First-principles data

r²SCAN run on AlInSiS (Cc) finished: mean high-frequency relative permittivity = 9.356, long-wavelength index of refraction (isotropic average) = 3.059
MACE-MPA-0 (machine-learned potential) run on GaAlB2P4 (Pm) (remark: without LO-TO splitting) finished: top zone-centre optical mode = 529 1/cm
N12 run on SnCd4Se4Te (R3m) finished: DOS within ~0.2 eV of E_F = 0.135 states/eV per atom
r²SCAN run on stannite Cu2CdGeS4 finished: min. optical phonon freq. at Γ (imag. as negative) = 60.70 1/cm, lattice thermal conductivity (κ_xx + κ_yy + κ_zz)/3 at 300 K = 5.257 W/(m·K), lattice contribution to the thermal conductivity normal to the c axis at 300 K = 5.578 W/(m·K), c-axis phonon thermal conductivity κ_ph at T = 300 K = 4.615 W/(m·K), isotropic average of the lattice thermal conductivity tensor at 300 K in the absence of isotopic disorder = 5.344 W/(m·K)